DFT results

r2SCAN meta-GGA predicts that AgHf₂NZr (P4/mmm) has an imaginary part of the dielectric constant due to interband transitions at 3 eV of 16 and an imaginary part of the dielectric constant due to interband transitions at 5 eV of 5.3.
r2SCAN meta-GGA gives Au₃Ga₄La₂Sn (P-4m2) an imaginary part of the dielectric constant due to interband transitions at 3 eV of 15 and an imaginary part of the dielectric constant due to interband transitions at 5 eV of 7.2.
r2SCAN meta-GGA gives HgLaPd (P-62m) an imaginary part of the dielectric constant due to interband transitions at 3 eV of 13 and an imaginary part of the dielectric constant due to interband transitions at 5 eV of 7.1.
r2SCAN meta-GGA predicts that Au₂InRh (I-4m2) has an imaginary part of the dielectric constant due to interband transitions at 3 eV of 15 and an imaginary part of the dielectric constant due to interband transitions at 5 eV of 7.7.